Calculated properties

an O vacancy holding two H in amorphous In-Ga-Zn oxide (In:Ga:Zn = 1:1:2), mean over sites by DD-PBE0 + transition-state theory with r2SCAN prefactors (remark: a learned potential made the glass; not checked against measurements; in r2SCAN it would probably ionise first at some sites) => log10 of the lowest-barrier hop's rate per second (charge 0, from two H on metals to H2, at 100 °C) -2.9, log10 of the lowest-barrier hop's rate per second (charge 0, from two H on metals to H2, at 250 °C) 1.8